First-principles data

| Crystal | Symmetry | System | Theory | Result |
|---|---|---|---|---|
| CuAl3 | P4/mmm | (110) surface, 7.9 Å film | DFT-PBE | work function φ 4.41 eV |
| InGa2N3 | Cmc21 | (110) surface, 9.9 Å film | PBEsol+D3(BJ) | VBM depth below vacuum 5.51 eV |